Calculated properties

Formula & Space group & Functional & Remark & Result & lab value \\
\hline
Ti3NTe & Cmcm & DFT (r2SCAN) & - & DOS at EF with SOC 0.77 per eV per atom & - \\
Mg4PdZn & I422 & DFT (r2SCAN) & - & ρ × λ (worst axis) 12.9 ×10⁻¹⁶ Ω m² & - \\
Y2IrSn & P21/m & DFT (r2SCAN) & - & plasma energy 2.64 eV; √⟨v_F²⟩ 4.09 ×10⁵ m/s; electrical resistivity times electron MFP 30.4 ×10⁻¹⁶ Ω m²; ωp,min 1.86 eV; ωp,max 3.58 eV; product of bulk resistivity and mean free path (ρ0λ) along the optimal axis 17.4 ×10⁻¹⁶ Ω m² & - \\
L12 Fe3Ga & - & DFT (r2SCAN) & - & bulk modulus B0 175 GPa & - \\
Ni2AuAl3 & P4/mmm & DFT (r2SCAN) & - & enthalpy of formation -0.54 eV/atom & - \\
CoSn8 & P-62m & DFT (r2SCAN) & - & Co-site Vzz -0.40 ×10²¹ V/m²; Co-site field-gradient asymmetry parameter 0.00; absolute value of the nuclear quadrupole coupling constant of cobalt 4.10 MHz; max. NQR freq. (Co) 0.880 MHz & - \\
C12H12ClNO3 & P-1 & r²SCAN+rVV10 & - & C44 7.9 GPa; C55 6.7 GPa; C66 3.3 GPa; C14 -2.1 GPa; C15 -0.7 GPa; C16 2.5 GPa & - \\
Ti4IrBi2 & I4/mcm & DFT (r2SCAN) & - & ρ 9.26 g/cm^3 & - \\
Ni5Si3 & Cmmm & DFT (r2SCAN) & - & Im ε_inter at ħω = 3 eV 10; Im ε_inter at ħω = 5 eV 9.2 & - \\
FeWO4 & Cmmm & hybrid DFT (HSE06) & - & calculated bandgap energy 0.74 eV & - \\
La3MgRh8 & R3m & DFT (r2SCAN) & - & real part of the relative permittivity at 633 nm -7.5; imaginary permittivity ε″ at 633 nm 23 & - \\
Zr5SbAs2 & I4/mcm & DFT (r2SCAN) & - & bandwidth of hyperbolic dispersion 0.00 eV; mean interband ε″ (800–2500 nm) 41 & - \\
NaNpGeO5 & C2/c & DFT (r2SCAN) & - & average volume per atom 14.5 Å3/atom & - \\
CaAg3Ga2 & P6/mmm & DFT (r2SCAN) & - & enthalpy of formation -0.23 eV/atom & - \\
HfVPt6 & P4/mmm & DFT (r2SCAN) & - & G-modulus 110 GPa; Young's modulus 287 GPa; Poisson ratio 0.31; ρ 18.7 g/cm^3; incompressibility K 248 GPa; universal elastic anisotropy index 0.39 & - \\
Zr2CoCuGe2 & P3m1 & DFT (r2SCAN) & metallic, and in good metals electrons carry most of the heat & bulk modulus divided by modulus of rigidity 1.69; vl 5.85 km s⁻¹; transverse elastic wave velocity vt 3.36 km s⁻¹; average elastic wave velocity vm 3.74 km s⁻¹; Debye temperature 441 K; minimum phonon thermal conductivity 1.1 W/m-K & - \\
Pt6Cu2Al & P42/mnm & DFT (r2SCAN) & - & colour parameter L* 85; redness (a*) 0.00; b* (CIELAB color) 5; CIELAB chroma C* 5 & - \\
SrBi6V4O20 & P-1 & DFT (r2SCAN) & - & 6s orbital population per Bi atom (occupied states) 1.8; occupied Bi 6s band center relative to the valence band maximum -7.91 eV; 6p orbital population per Bi atom (occupied states) 1.3; occupied Bi 6p band center relative to the valence band maximum -3.54 eV; 3d orbital population per V atom (occupied states) 3.0; occupied V 3d band center relative to the valence band maximum -3.33 eV & - \\
ordered In0.125Ga0.75Al0.125 & Amm2 & DFT (r2SCAN) & - & Im ε_inter at ħω = 0.5 eV 183; Im ε_inter at ħω = 0.75 eV 112; Im ε_inter at ħω = 1 eV 64; Im ε_inter at ħω = 1.25 eV 35; Im ε_inter at ħω = 1.5 eV 27; Im ε_inter at ħω = 2 eV 18 & - \\
La2NiCuZn4 & Amm2 & DFT (r2SCAN) & - & colour parameter L* 82; redness (a*) -3; b* (CIELAB color) 2; CIELAB chroma C* 4 & - \\
ScRh2Sb2 & Pmmn & DFT (r2SCAN) & - & enthalpy of formation -0.74 eV/atom & - \\
Zr3Ru5Si2 & P4/mbm & DFT (r2SCAN) & - & Ru–Si nearest-neighbor distance 2.34 Å; Zr–Ru nearest-neighbor distance 2.74 Å; Zr–Si nearest-neighbor distance 2.80 Å & - \\
SrGa6 & P4/mmm & DFT (r2SCAN) & - & real part of the relative permittivity at 633 nm -3.7; imaginary permittivity ε″ at 633 nm 31 & - \\
InSnF7 & P21/c & DFT (r2SCAN) & - & G-modulus 37.9 GPa; Young's modulus 93.7 GPa; Poisson ratio 0.24; ρ 5.07 g/cm^3; incompressibility K 55.1 GPa; universal elastic anisotropy index 1.4 & - \\
Y6PTe5 & C2/m & r²SCAN+rVV10 & - & real part of the relative permittivity at 633 nm 0.32; imaginary permittivity ε″ at 633 nm 4.8 & - \\
MnHf3Te8 & R-3m & r²SCAN+rVV10 & - & PDOS(EF) of manganese 3d orbitals per eV per atom of Mn 0.33; PDOS(EF) of hafnium 5d orbitals per eV per atom of Hf 0.17; PDOS(EF) of tellurium 5s orbitals per eV per atom of Te 0.004; PDOS(EF) of tellurium 5p orbitals per eV per atom of Te 0.32 & - \\
Ti3Pd4Sn2 & P-3m1 & DFT (r2SCAN) & - & optical reflectivity R at 450 nm 47 %; optical reflectivity R at 550 nm 48 %; optical reflectivity R at 633 nm 49 %; optical reflectivity R at 650 nm 50 % & - \\
Li2PtO3 & C2/m & r²SCAN shifted to the HSE06 gap & - & direct absorption onset at α = 1 μm⁻¹ 4.01 eV; calculated excess of the optical onset over the energy gap 0.27 eV; direct absorption onset at α = 10 μm⁻¹ 4.18 eV; 589 nm absorption coefficient due to k-conserving transitions 0.00 per μm; ideal solar cell efficiency η (thickness L = 0.5 μm, direct absorption) 0.1 % & - \\
Sc2AlSnC & P4/mmm & DFT (r2SCAN) & - & optical reflectivity R at 450 nm 47 %; optical reflectivity R at 550 nm 48 %; optical reflectivity R at 633 nm 53 %; optical reflectivity R at 650 nm 53 % & - \\
LaPt2Ga2 & I4/mmm & DFT (r2SCAN) & - & wavelength of the reflectance dip 480 nm; reflectance at the dip 39 % & - \\
NiPt & P-1 & DFT (r2SCAN) & - & net spin moment 0.62 Bohr magnetons per atom & NiPt (disordered, Fm-3m): saturation moment per atom 0.25 μB (disordered, vibrating sample magnetometer) \\
MgPd12Al3 & P4/mmm & DFT (r2SCAN) & - & real part of the relative permittivity at 633 nm -2.6; imaginary permittivity ε″ at 633 nm 28 & - \\